Simulation summary

As measured, TlI (Cmcm) has a formation enthalpy of -123.8 kJ/mol, or -0.6416 eV/atom (298 K). r²SCAN+rVV10 predicts that TlI (P63/mmc) has a ΔE_f of -0.59 eV atom⁻¹.
r²SCAN predicts that Li2ZnB2O5 (Cmc2_1) has a ΔE_f of -2.34 eV atom⁻¹.